{"formula": "TiN(111) fully covered by F atoms sitting where the next N layer would be", "case": "reaction F* + MoOCl4 → Cl* + MoOFCl3, 0.93 nm² of surface per supercell", "xc": "optB88-vdW//r2SCAN+rVV10", "remark": "r2SCAN+rVV10 missed its lab check on barriers; a lower path may exist; a structure isn't fully relaxed; its electronic state is in doubt; other bonds change too; the path was followed in a higher electronic state; the saddle may be that of another motion", "ΔE‡ relative to the separated reactants [eV]": -0.53, "largest barrier from a minimum on the path itself [eV]": 0.35}
{"formula": "amorphous HfO2 surface with an OH density of 6.7 nm⁻²", "case": "reaction HfCl4 → HfCl3* + Cl* at a full inhibitor layer of butyltrihydroxysilane (bound by Si(nBu)(OH)3 + OH* → SiC4H11O3* + H2O; 4.2 per nm²), less one molecule per cell,, 1.19 nm² of surface per supercell", "xc": "r2SCAN+rVV10", "remark": "not checked against measurements; one patch of a glass that a learned potential made; the inhibitors move aside, over an unknown barrier; the reference layer relaxed to a lower form; the top may be a constrained point on the way into the layer", "ΔE‡ relative to the separated reactants [eV]": -0.97, "TS energy on the inhibited surface relative to that on the uninhibited surface, each at its best site [eV]": 1.30}
{"formula": "bare Cu(111)", "case": "RuO4 adsorbed on a full inhibitor layer of butyltrihydroxysilane (bound by Si(nBu)(OH)3 → SiC4H11O3* + ½ H2; 5.4 per nm²), less one molecule per cell,, 1.48 nm² cell", "xc": "optB88-vdW//r2SCAN+rVV10", "remark": "not checked against measurements; includes a rearrangement of the surface; it binds more strongly between the inhibitors; the reference layer relaxed to a lower form", "energy change on adsorption of the intact molecule (negative if bound) [eV]": -0.88}
{"formula": "clean (110) facet of W", "case": "tetraisopropoxohafnium adsorbed on a full inhibitor layer of butanethiol (bound by BuSH → C4H9S* + ½ H2; 6.1 per nm²), less one molecule per cell,, 1.48 nm² supercell, gas pressure 10 Pa", "xc": "transition-state theory on r2SCAN+rVV10", "remark": "not checked against measurements; the reference layer relaxed to a lower form; with estimated vibrations", "log10(equilibrium coverage) of the molecularly adsorbed species at 250 °C, as a fraction of sites and with reactions neglected": -9.7}